{"formula": "Mn2FeGaO6", "sg": "P1", "xc": "r2SCAN+U and HSE06", "largest longitudinal e [C/m²]": 1.48, "largest longitudinal d [pC/N]": 12.1, "largest shear d [pC/N]": 22.3, "size of hydrostatic d [pC/N]": 5.5, "largest longitudinal g [mV m/N]": 70.4, "largest thickness coupling k2 [%]": 6.0}
{"formula": "SiPN3", "sg": "No. 9", "xc": "r2SCAN", "largest longitudinal e [C/m²]": 0.44, "largest longitudinal d [pC/N]": 2.2, "largest shear d [pC/N]": 4.5, "size of hydrostatic d [pC/N]": 0.9, "largest longitudinal g [mV m/N]": 31.1, "largest thickness coupling k2 [%]": 0.9}
{"formula": "bastnaesite Ce(CO3)F", "xc": "r2SCAN+U and HSE06", "largest longitudinal e [C/m²]": 0.63, "largest longitudinal d [pC/N]": 7.2, "largest shear d [pC/N]": 14.5, "size of hydrostatic d [pC/N]": 0.0, "largest longitudinal g [mV m/N]": 62.9, "largest thickness coupling k2 [%]": 2.1}
{"formula": "TiMnCoGe", "sg": "No. 216", "xc": "r2SCAN", "largest longitudinal e [C/m²]": 0.80, "largest longitudinal d [pC/N]": 2.9, "largest shear d [pC/N]": 5.1, "size of hydrostatic d [pC/N]": 0.0, "largest longitudinal g [mV m/N]": 5.9, "largest thickness coupling k2 [%]": 0.3}
{"formula": "helvite (Be3Mn4Si3O12S)", "xc": "r2SCAN+U and HSE06", "largest longitudinal e [C/m²]": 0.20, "largest longitudinal d [pC/N]": 1.8, "largest shear d [pC/N]": 3.1, "size of hydrostatic d [pC/N]": 0.0, "largest longitudinal g [mV m/N]": 30.4, "largest thickness coupling k2 [%]": 0.3}
{"formula": "SrGaAsO", "sg": "No. 186", "xc": "r2SCAN", "largest longitudinal e [C/m²]": 0.48, "largest longitudinal d [pC/N]": 5.5, "largest shear d [pC/N]": 12.7, "size of hydrostatic d [pC/N]": 3.1, "largest longitudinal g [mV m/N]": 48.6, "largest thickness coupling k2 [%]": 1.8}
{"formula": "KCu2NbS4", "sg": "No. 40", "xc": "r2SCAN", "largest longitudinal e [C/m²]": 0.32, "size of hydrostatic d [pC/N]": 1.8}
{"formula": "BaAu2GeSe2S2", "sg": "No. 5", "xc": "r2SCAN+rVV10 and r2SCAN", "largest longitudinal e [C/m²]": 0.18, "largest longitudinal d [pC/N]": 11.5, "largest shear d [pC/N]": 16.2, "size of hydrostatic d [pC/N]": 3.4, "largest longitudinal g [mV m/N]": 91.7, "largest thickness coupling k2 [%]": 0.7}
{"formula": "RbLiCrO4", "sg": "No. 159", "xc": "r2SCAN", "largest longitudinal e [C/m²]": 0.23, "largest longitudinal d [pC/N]": 6.5, "largest shear d [pC/N]": 11.9, "size of hydrostatic d [pC/N]": 2.5, "largest longitudinal g [mV m/N]": 125, "largest thickness coupling k2 [%]": 1.5}
{"formula": "CuAu2PS4", "sg": "No. 1", "xc": "r2SCAN", "largest longitudinal e [C/m²]": 0.82, "largest longitudinal d [pC/N]": 14.1, "largest shear d [pC/N]": 19.5, "size of hydrostatic d [pC/N]": 13.0, "largest longitudinal g [mV m/N]": 134, "largest thickness coupling k2 [%]": 9.0}
{"formula": "Ag2CdSnS4", "sg": "No. 31", "xc": "r2SCAN+rVV10 and r2SCAN", "largest longitudinal e [C/m²]": 0.48, "largest longitudinal d [pC/N]": 11.6, "largest shear d [pC/N]": 21.4, "size of hydrostatic d [pC/N]": 1.1, "largest longitudinal g [mV m/N]": 124, "largest thickness coupling k2 [%]": 2.8}
{"formula": "α-quartz BeF2", "xc": "r2SCAN", "largest longitudinal e [C/m²]": 0.08, "largest longitudinal d [pC/N]": 2.2, "largest shear d [pC/N]": 4.4, "size of hydrostatic d [pC/N]": 0.0, "largest longitudinal g [mV m/N]": 71.3, "largest thickness coupling k2 [%]": 0.4}